First-principles data

When a pair made of hydrogen at an interstitial site and nitrogen at an interstitial site in monoclinic hafnium oxide in P2_1/c (N↑ − N↓ equivalent to 1 μB at q = +1 and 0 μB at q = 0, higher-lying local minimum at q = 0) is calculated with DD-r2SCAN (remark: one charge is never the lowest (negative U); the host also self-traps holes; such barriers missed their lab check, and real ones can be far lower), the Marcus hole-capture barrier, q = 0 is 0.20 eV.

When a nitrogen self-interstitial in beta-silicon nitride (total magnetic moment 1 μB for q = +2 and 0 μB for q = +1) is calculated with HSE06 (remark: from an extrapolated curve; such barriers missed their lab check, and real ones can be far lower), the Marcus hole-capture barrier, q = +1 is 0.21 eV.

When silver substituting for gallium in β-gallium oxide in C2/m (Ga site type: 6 × O at mean 2.00 Å, spin polarization 2 μB at q = 0 and 1 μB at q = -1) is calculated with DD-r2SCAN (remark: such barriers missed their lab check, and real ones can be far lower), the Marcus activation energy for electron capture by the defect in charge state 0 is 0.60 eV.

We ran HISS on C on Si's site next to a vacancy of Si in diamond cubic Si in Fd-3m (net spin 1 μB at charge -1 and 0 μB at charge -2) (remark: the spin is unsure; other motions may carry the capture; the carrier moves to other atoms on the way, and a lower barrier may exist; such barriers missed their lab check, and real ones can be far lower) and found that its Marcus hole-capture barrier, q = -2 is 0.81 eV.

We ran DD-r2SCAN on Ga on Si's site next to a vacancy of C in 4H-SiC in P63mc (on the hexagonal site of Si and the quasi-cubic site of C, net spin 0 μB at charge +1 and 1 μB at charge 0) (remark: such barriers missed their lab check, and real ones can be far lower) and found that its Marcus activation energy for electron capture by the defect in charge state +1 is 0.35 eV, its hole capture barrier Eb (classical, CCD, initial charge state q = 0) is 1.68 eV and its Marcus hole-capture barrier, q = 0 is 1.42 eV.

We ran r2SCAN on a vacancy of Ga next to interstitial H in wurtzite GaN in P63mc (net spin 2 μB at charge 0 and 1 μB at charge -1) (remark: the spin is unsure; such barriers missed their lab check, and real ones can be far lower) and found that its Marcus activation energy for electron capture by the defect in charge state 0 is 0.93 eV and its Marcus hole-capture barrier, q = -1 is 0.17 eV.

When a pair made of a germanium vacancy and fluorine at an interstitial site in diamond-cubic germanium (total magnetic moment 0 μB for q = +1 and 1 μB for q = 0) is calculated with HISS (remark: the carrier changes its orbital on the way; such barriers missed their lab check, and real ones can be far lower), the Marcus activation energy for electron capture by the defect in charge state +1 is 0.69 eV, the hole capture barrier Eb (classical, CCD, initial charge state q = 0) is 0.00 eV and the Marcus hole-capture barrier, q = 0 is 0.00 eV.

We ran HISS on lithium substituting for zinc in IGZO (InGaZnO4) in P2/m (ordered cations, spin moment of 1 μB in the 0 charge state and 0 μB in the -1 charge state) (remark: from an extrapolated curve; such barriers missed their lab check, and real ones can be far lower) and found that its Marcus activation energy for electron capture by the defect in charge state 0 is 0.27 eV, its hole capture barrier Eb (classical, CCD, initial charge state q = -1) is 0.03 eV and its Marcus hole-capture barrier, q = -1 is 0.02 eV.